Calculated properties

Crystal	Space group	Functional	ΔE_mix vs. P-31m AlSiO3 and P-31m AlSiS3 [meV atom⁻¹]
monoclinic Al2Si2S5O	Cm, no. 8	BEEF-vdW	66.75